Compound & Case & Theory & Remark & Quadrupole coupling C_Q of ¹⁷O [MHz] \\
\hline
amorphous InGaZnO_x (In/Ga/Zn molar ratio 10/1/1) & O atom (bonded to 3 In; 3.25 Å from the defect) at interstitial H (charge -1; as H on metal; nearest metals In at 1.8 Å, In at 2.6 Å, In at 2.9 Å, In at 3.0 Å and In at 3.1 Å) & HSE06 on r2SCAN geometries & such values missed their lab check; a learned potential made the glass; the structure isn't a minimum in HSE06; usually not the lowest form at this charge & 3.59 \\